Computed values

HSE06 ΔSCF on r2SCAN geometries gives an In atom (neighbours O at 2.00, 2.10, 2.12, 2.18 and 2.22 Å; nearest metal Ga at 3.06 Å; 2.76 Å from the defect) at interstitial H (charge +1; as a hydroxyl; nearest metals Zn at 2.5 Å, In at 2.8 Å, In at 2.8 Å, Ga at 3.0 Å and In at 3.1 Å) in amorphous InGaZnO4 (cooled at 270 K/ps) (remark: not checked against measurements; a learned potential made the glass; without the cell's charged background, about 0.2 eV higher per unit of positive charge) an In 3d chemical shift in binding energy, referenced to the average of all In sites in the defect-free film of 0.29 eV.